Computed values

| Compound | Space group | Method | Remark | Mixing energy relative to GaN and GaP in the Fm-3m structure [meV atom⁻¹] |
|---|---|---|---|---|
| Ga4 N1 P3 | Pm-3m, No. 221 | DFT-PBEsol | doubtful: the cell and its end members may not have kept one structure | 255.7 |
| Ga2PN | P4/mmm | DFT (r2SCAN) | doubtful: the cell and its end members may not have kept one structure | 435.9 |